α2-Ti3Al(10-10) on a cubic TiN(100) substrate by r²SCAN+rVV10 -> work of separation 3.29 J m⁻², shortest nearest-neighbour distance across the interface 2.03 angstrom, ΔΦ (Ti3Al relative to TiN) 0.874 eV
monoclinic AlNbO4(001) on an orthorhombic MoO3(100) substrate by r²SCAN+rVV10 -> work of separation 0.293 J m⁻², shortest nearest-neighbour distance across the interface 2.38 angstrom, interfacial dipole shift 0.321 eV